When a neutral F monovacancy (7-fold site) in hexagonal Pb7F12Cl2 (P-6, no. 174) (42-atom cell, from the pure elements) is calculated with r2SCAN meta-GGA, the formation enthalpy is 5.16 eV.

We ran DFT-LDA on a neutral Si-on-Ti antisite in HfTi2SiO8 (P2/m) (48-atom cell, from the pure elements) (remark: doubtful: it includes the strain energy of another functional's geometry) and found that its formation enthalpy is 1.78 eV.

When a neutral Cu monovacancy (site 2 of 4) in tetragonal Pt2AuCu9 (P4/mmm, no. 123) (48-atom cell, from the pure elements) is calculated with DFT (PBEsol), the formation enthalpy is 1.53 eV.

When neutral antisite Zn on the Sn sublattice (site 2 of 2) in monoclinic MgZnSn3O8 (Cm, no. 8) (26-atom cell, from the pure elements) is calculated with MACE-MPA-0 (machine-learned potential), the formation enthalpy is 3.70 eV.

We ran r2SCAN meta-GGA on a neutral Ga monovacancy in orthorhombic Ga2BiSbO8 (Cmmm, no. 65) (48-atom cell, from the pure elements) and found that its formation enthalpy is 11.04 eV.

We ran r2SCAN meta-GGA on a neutral Co monovacancy (next to 8 Co and 4 Pd) in tetragonal Co5Pd3 (I4/mmm, no. 139) (32-atom cell, Pd-rich) and found that its formation enthalpy is 1.35 eV.

When a neutral Ge vacancy (site 2 of 3) in Ba2MgAl3Ge4 (P-4m2) (30-atom cell, from the pure elements) is calculated with PET-OMAD-S (machine-learned potential), the formation enthalpy is 1.24 eV.

We ran WC on a neutral Mo-on-Ti antisite (next to 4 Mo, 6 Si and 2 Ti) in Ti2TaMoSi4 (Pmm2) (32-atom cell, from the pure elements) (remark: doubtful: it includes the strain energy of another functional's geometry) and found that its formation enthalpy is 0.98 eV.

We ran r2SCAN meta-GGA on a neutral Ti monovacancy in hexagonal TiNb2N3 (P-6m2, no. 187) (48-atom cell, from the pure elements) and found that its formation enthalpy is 2.98 eV.

We ran DFT (PBEsol) on a neutral Al interstitial in InGa5Al2N8 (P3m1) (48-atom cell, from the pure elements) and found that its formation enthalpy is 5.00 eV.

We ran r2SCAN meta-GGA on a neutral Ni monovacancy in cubic ScNi4Cu (F-43m, no. 216) (24-atom cell, from the pure elements) (remark: doubtful: the cells may be in different spin or electronic states, so their differences needn't come from the stated change) and found that its formation enthalpy is 1.31 eV.

When a neutral K interstitial in K3BiAs6Se12 (P-3) (44-atom cell, from the pure elements) is calculated with r2SCAN meta-GGA (remark: doubtful), the formation enthalpy is -0.21 eV.